{"compound": "orthorhombic Cu3NbS2O2", "space_group": "No. 35", "method": "rSCAN", "electron band mass [m_0]": 0.46}
{"compound": "orthorhombic Pb3ZrSn2O9", "space_group": "No. 25", "system": "biaxially strained by +1% in the (001) plane", "method": "PBEsol", "electron band mass [m_0]": 0.38}
{"compound": "monoclinic Li3AgC2O6", "space_group": "No. 12", "system": "at a pressure of 12 GPa", "method": "PBE", "remark": "doubtful", "electron band mass [m_0]": 1.05}
{"compound": "trigonal Al4TeSe2S", "space_group": "No. 156", "method": "r²SCAN+D3(BJ)", "electron band mass [m_0]": 0.47}
{"compound": "orthorhombic In2SeS", "space_group": "No. 31", "method": "mBJ", "electron band mass [m_0]": 0.38}
{"compound": "rhombohedral BiInS3", "space_group": "No. 161", "method": "PBEsol", "electron band mass [m_0]": 1.83}
{"compound": "orthorhombic NaLaZr2O6", "space_group": "No. 51", "system": "Pmma atomic arrangement with 67% mixed pairs", "method": "r2SCAN", "remark": "doubtful", "electron band mass [m_0]": 0.76}
{"compound": "orthorhombic TaNbO5", "space_group": "No. 25", "system": "biaxially strained by +1% in the (001) plane", "method": "PBE", "electron band mass [m_0]": 0.57}
{"compound": "tetragonal Sr2HfSnO6", "space_group": "No. 123", "method": "PBEsol", "electron band mass [m_0]": 0.32}
{"compound": "K2PtBr4", "space_group": "P4/mmm", "system": "+1.6% biaxial strain in the (001) plane", "method": "PBE", "electron band mass [m_0]": 0.79}
{"compound": "trigonal Hf2SnO6", "space_group": "No. 164", "method": "PBEsol", "electron band mass [m_0]": 0.57}
{"compound": "SiGe", "space_group": "P3m1", "system": "+1.5% shear strain between [1-100] and [0001]", "method": "LDA", "remark": "doubtful: the gap is so narrow that the bands may be inverted", "electron band mass [m_0]": 0.23}